Q: What does r2SCAN on HSE06 geometries give for chlorine replacing oxygen in baddeleyite (ZrO₂) (charge 0, spin 1/2, on the O site with 3 Zr at a mean 2.09 Å, about C1 symmetry, nucleus: Zr with 6 O at 2.10 to 2.27 Å and 1 Cl at 2.44 Å, with the most spin) (remark: not checked against measurements)?
A: The quadrupole coupling eQVzz/h of ⁹¹Zr is -22.5 MHz.

Q: What does PBE0-D3(BJ)//ωB97X-D3(BJ) give for the gas-phase dissociative ionization e⁻ + Hf(OEt) → Hf⁺ + OEt + 2 e⁻ (remark: not checked against measurements; an atom's spin-orbit lowering may be too small; a structure keeps a stray imaginary mode)?
A: The thermochemical threshold energy at 0 K is 11.64 eV.

Task: estimate the rev-vdW-DF2//r2SCAN+rVV10 result for the reaction HfCp(NMe2)3 → Hf(C5H5)(NMe2)2* + NMe2* (HfCp(NMe2)3 = (cyclopentadienyl)tris(dimethylamido)hafnium) at a full inhibitor layer of benzaldehyde (bound by benzaldehyde → C7H5O* + ½ H2; 2.5 per nm²) on bare Ru(0001) slab (1.57 nm² supercell) (remark: not checked against measurements; the inhibitors move aside, over an unknown barrier).
Answer: reaction energy (from the separated reactants to the adsorbed products) 1.68 eV

Q: What does r2SCAN-D4//ωB97X-D3(BJ) give for the gas-phase reaction HCl + cyclo[OSiH2OSiH2OSiH2OSiH2] → HOSiH2OSiH2OSiH2OSiH2Cl (second reactant: a molecular model of a siloxane ring of four Si; surface modeled: silica) (remark: not checked against measurements; part of the path wasn't followed, so the barrier may be higher)?
A: The activation enthalpy at 298 K (from separated reactants, singlet path) is 72.3 kJ/mol.

Task: estimate the PBEsol on r2SCAN geometries result for Sb_i in amorphous Si₂N₂O (q = +2 e, Fermi level in mid-gap, arithmetic mean over the global-minimum sites of the cells) (remark: not checked against measurements; a learned potential made the glass; the guest binds to a flaw of the glass in some cells; this method may prefer other sites).
Answer: solution energy (against bulk Sb) 3.71 eV and solution energy (against a free Sb atom) 0.61 eV

Q: What does r2SCAN + Kubo-Greenwood on PBEsol geometries give for randomly placed Li atoms on Al sites in LiAl intermetallic (space group Fd3̄m) (Al-site fraction 12%, overall site fraction 6.2/100, no phonons, direction-averaged) (remark: not checked against measurements; over 15% unsure, as the sampled cells differ)?
A: The residual resistivity is 78.1 μΩ cm and the residual resistivity per defect concentration is 12 μΩ cm per % of sites.

Q: What does HSE06 give for calcium replacing silicon in zinc-blende GeSi (off-center calcium in the -2 charge state, ordered host model) (remark: from a small supercell, whose images affect the defect strongly)?
A: The on-site force constant of Ca (softest direction) is 4.1 eV/Å², the on-site force constant of Ca (intermediate direction) is 4.1 eV/Å² and the on-site force constant of Ca (stiffest direction) is 9.9 eV/Å².

Task: estimate the r2SCAN+rVV10//rev-vdW-DF2 result for the surface reaction BH₂N(C(CH₃)(NCH₃))(CH₃)(ads) → Me-amd(ads) + BH₂(ads) on Ir(111) (Me-amd: N,N'-dimethylacetamidinate) (remark: the same calculation in rev-vdW-DF2 missed its lab check; only an estimate, as no saddle converged; further bonds break past the saddle).
Answer: energy of the transition state relative to the gas-phase reactant -2.75 eV

Task: estimate the r²SCAN result for Ge (space group Fd3̄m) (fully relaxed (001)[110] shear deformation).
Answer: volume change (at 21% shear strain) 1.2 %, volume change (at 24.5% shear strain) 1.2 %, volume change (at 26.8% shear strain) 1.1 %, volume change (at 28% shear strain) 1.0 %, volume change (at 29.8% shear strain) 0.8 % and volume change (at 31.5% shear strain) 0.5 %

Task: estimate the r2SCAN-D4//ωB97X-D3(BJ) result for gaseous Cu(NH2)(acac)⁺ (singlet, cation of: (acetylacetonato)(amido)copper) (remark: a ground state's spin is unsure).
Answer: electronic energy of the triplet relative to the singlet 0.39 eV

Q: What does r2SCAN-D4//PBE0-D3(BJ) give for the gas-phase reaction SeH(CF3) → Se + CHF3 (remark: not checked against measurements)?
A: The reaction enthalpy at 298 K is 151.7 kJ/mol.

Q: What does transition-state theory on ωB97M-V//r2SCAN+rVV10 give for the reaction N-H* + MoO2Cl2 → N-MoO2Cl* + HCl at a full inhibitor layer of acetic acid (bound by AcOH + NH2* → C2H3O2* + NH3; 4.3 per nm²), less one molecule per cell, on NH₂/NH-terminated amorphous Si₃N₄ (4.3 NH₂/nm², 4.3 NH/nm²) (supercell area 1.16 nm², p_gas = 10 Pa) (remark: not checked against measurements; its edge-sharing tetrahedra may be unusually reactive; one patch of a glass that a learned potential made; the slab has a lower form; with estimated vibrations)?
A: The log10 of the net rate per site in s⁻¹, ignoring competing reactions (250 °C) is 0.2, the log10 of the net rate per site in s⁻¹, ignoring competing reactions (400 °C) is 0.2 and the log10 of the net rate per site in s⁻¹, ignoring competing reactions (550 °C) is 0.1.

Q: What does PBEsol ΔSCF on r2SCAN+rVV10 geometries give for a C atom (in a molecule with no bond to the surface; bonded to 2 O and C) of intact adsorbed tBuCOOH on amorphous SiO₂ with a surface OH density of 4.1 nm⁻² (areal coverage of 0.69 per square nanometer) (remark: its lab check passed, but had no case like this; one small patch, and a learned potential made the glass; the surface is metastable, as it has a lower form; less sure, as electrons probably drifted into a level that the hole pulls down)?
A: The core-level C 1s binding energy (from the vacuum level of the adsorbate-free surface, calibrated to one measured line) is 294.56 eV.

Task: estimate the rev-vdW-DF2 result for the surface reaction CCHC(O)CHCC_ads → CCHC(O)CHC_ads + C_ads over Rh(211) (remark: not checked against measurements).
Answer: reaction energy (each species adsorbed separately) -0.53 eV

Task: estimate the r²SCAN result for a Zn atom (bonded to 4 O; 2.49 Å from the defect) at interstitial H (charge -1; as a hydroxyl; nearest metals Zn at 2.5 Å, Zn at 2.5 Å, Zn at 2.7 Å, In at 2.9 Å and Zn at 3.1 Å) in amorphous In-Zn oxide (In:Zn = 1:2) (remark: such values missed their lab check; a learned potential made the glass; it may ionize in a larger cell; metals trap two of the electrons, and in HSE06 such forms are almost never as stable as charge +1; includes a lasting rearrangement of the glass; the sign means little, as η is near 1).
Answer: quadrupole coupling C_Q of ⁶⁷Zn -14.6 MHz and field-gradient asymmetry η 0.90

Task: estimate the RPBE//rev-vdW-DF2 result for adsorbed SiH₃SiH₂ on Si-terminated tetragonal WSi₂(112) (remark: the same calculation in rev-vdW-DF2 missed its lab check).
Answer: formation energy (against SiH4(g) and H2(g)) -0.41 eV

Task: estimate the HSE06 result for boron replacing fluorine in cubic CaF₂ (remark: a charge may not be stable).
Answer: zero phonon line (hole capture at charge +1) 6.44 eV, relaxation energy (hole capture at charge +1) 3.27 eV, mean phonon energy (hole capture at charge +1) 53 meV, lower bound on the Huang Rhys factor (hole capture at charge +1) 62.2, classical barrier to nonradiative capture (hole capture at charge +1) 0.77 eV and emission peak if radiative (hole capture at charge +1) 3.17 eV

Q: What does LAK give for BaCd2 (space group Imma) (r2SCAN structure, axes a < b < c)?
A: The product ρλ of resistivity and mean free path (constant mean free path, along a) is 25.2 ×10⁻¹⁶ Ω m², the product ρλ of resistivity and mean free path (constant mean free path, along b) is 31.0 ×10⁻¹⁶ Ω m², the product ρλ of resistivity and mean free path (constant mean free path, along c) is 32.0 ×10⁻¹⁶ Ω m² and the product ρλ of resistivity and mean free path (constant mean free path, from the conductivity's mean over directions) is 29.1 ×10⁻¹⁶ Ω m².

Task: estimate the PBEsol result for tetragonal (P42/nmc) ZrO2 with Sr on 6.25% of the cation sites and compensating vacancies on 3.12% of the O sites (clamped to the polar phase's (001) plane at -2% biaxial strain, in its own lowest orientation, one quasi-random Zr30Sr2O62 cell) (remark: the same calculation in r2SCAN+rVV10 missed its lab check).
Answer: mean static permittivity (at fixed strain) 41.5, static permittivity normal to the film (at fixed strain, with its fourfold axis in the film's plane) 55.1, lowest principal static permittivity (at fixed strain) 24.3, middle principal static permittivity (at fixed strain) 38.5 and highest principal static permittivity (at fixed strain) 61.9

Task: estimate the TASK result for an ordinary bond between two Si atoms with extra H close to where SiO₂ meets the (001) face of silicon (interface model 2) (located in Si, interface 1 at a distance of 1.9 Å) (remark: one site in one model; shallow levels aren't counted; the passivant doesn't stay bonded at the defect; the defect moves or rebonds away from this site; includes a wider rearrangement of the stack).
Answer: stable charge with the Fermi level at the VBM of Si 1 e and stable charge with the Fermi level at the CBM of Si -1 e

Task: estimate the B2GP-PLYP-D3(BJ)//ωB97X-D3(BJ) result for gas-phase negative ion formation via e⁻ + FeCl(CO)₂ → Fe(CO)₂⁻ + Cl (remark: not checked against measurements; a ground state's spin is unsure; spin-contaminated).
Answer: thermochemical threshold energy at 0 K 3.29 eV

Task: estimate the HSE06 result for chlorine on a lattice site in c-Si (charge +2, spin 1/2, about C2v symmetry, nucleus: Si with 3 Si at 2.31 to 2.32 Å, with the most spin, mean of 2 alike) (remark: the isotropic part lacks core polarization).
Answer: principal ²⁹Si hyperfine value (smallest in size) -17.7 MHz, principal ²⁹Si hyperfine value (middle in size) -17.8 MHz and principal ²⁹Si hyperfine value (largest in size) -98.9 MHz

Task: estimate the r2SCAN+rVV10 result for the reaction O-H* + TaCl5 → O-TaCl4* + HCl (first ligand exchange) on hydroxylated HfO₂ (monoclinic) (1̄11), 2.3 terminal + 2.3 bridging OH/nm^2 (1.31 nm² surface cell) (remark: this method missed its lab check on barriers; other bonds change too; the saddle may be that of another motion).
Answer: activation barrier (from the adsorbed state) 1.19 eV, transition-state energy (relative to the separated reactants) -1.87 eV, reverse barrier (from an intermediate) 0.22 eV and overall barrier (largest rise from any state to a later one, desorption included) 1.81 eV

Q: What does r2SCAN-D4//ωB97X-D3(BJ) give for the gas-phase dissociative electron attachment e⁻ + CoCp(CO)2 → CoCp(CO)⁻ + CO (remark: not checked against measurements; the double hybrid and the other functionals disagree)?
A: The thermochemical threshold energy at 0 K is 0.89 eV.